First-principles data

Formula; Space group; Functional; Average electron effective mass [m_0]
orthorhombic CsPbCl3; Pnma, No. 62; r2SCAN+rVV10; 0.46
Cu3 O14 V4 Zn1; P1, No. 1; r2SCAN; 3.50
Mn1 O6 Pd1 Sr2; R-3m, No. 166; r2SCAN+U; 3.40
C12H28Cs2MgN12O22; P-1, No. 2; r2SCAN+rVV10; 3.60
As3 La1 O9; C222_1, No. 20; r2SCAN; 0.68
Hg1 I1 Tl1; P4/nmm, No. 129; r2SCAN+rVV10; 0.19
Ac1 Be1 N3 Th1; P2_1/m, No. 11; r2SCAN; 0.56
Ac1 H1 I2; R3m, No. 160; r2SCAN+rVV10; 0.61